Task: estimate the HSE06 with spin-orbit coupling where it matters, at 300 K result for InAuS$_{2}$ (I$\bar{4}$2d).
Answer: density-of-states mass of the electrons in HSE06 0.06 mₑ

Task: estimate the HSE06 with spin-orbit coupling where it matters, at 300 K result for SrGa4Se7 (Pc) (carriers: electrons).
Answer: density-of-states mass of the electrons in HSE06 0.20 mₑ